Calculated properties

Calculations on monoclinic C1 Ge1 O8 Si2 (C2) with PW91 (remark: doubtful: it includes the strain energy of another functional's geometry) yield a formation energy of -2.04 eV/atom.
With PET-OMat-S (machine-learned potential), we obtain for trigonal Ge2 Sb1 Sc1 Te5 (P3m1) (remark: doubtful: it includes the strain energy of another functional's geometry) a formation energy of -0.40 eV/atom.
With DFT (PBEsol), we obtain for monoclinic Co2 Ni1 Si2 V1 (P21/m) a formation energy of -0.58 eV/atom.
Calculations on rhombohedral Mo1 N2 V1 (R-3m) with DFT (PBE) (remark: doubtful) yield a formation energy of -0.53 eV/atom.
With WC, we obtain for monoclinic Ba4 O8 Sn1 Zr1 (C2/m) a formation energy of -3.02 eV/atom.
Calculations on trigonal dimolybdenum nitride (P-31m) with DFT-LDA (remark: doubtful: it includes the strain energy of another functional's geometry) yield a formation energy of -0.59 eV/atom. Measurements on Mo2N (phase not stated) find a formation enthalpy of -19.5 kcal/mol (298.15 K, combustion calorimetry).
Calculations on cubic Cu2 Pd1 Sn1 (F-43m) with DFT (PBEsol) yield a formation energy of -0.20 eV/atom.
Calculations on trigonal Hf2 V1 (P-3m1) with DFT-LDA (remark: doubtful: it includes the strain energy of another functional's geometry) yield a formation energy of 0.23 eV/atom.
Calculations on monoclinic Ga2 Mg2 O5 (P21/m) with RPBE+D3 (remark: doubtful: it includes the strain energy of another functional's geometry) yield a formation energy of -2.12 eV/atom.
With SCAN, we obtain for tetragonal Ba1 Ca1 O6 Ti2 (P4/mmm) (remark: doubtful: it includes the strain energy of another functional's geometry) a formation energy of -3.45 eV/atom.
With PBE+U, we obtain for GdIrSn (Pnma) a formation energy of -0.78 eV/atom.
With PET-OMat-S (machine-learned potential), we obtain for C15 CaIr2 (Fd-3m) a formation energy of -0.46 eV/atom.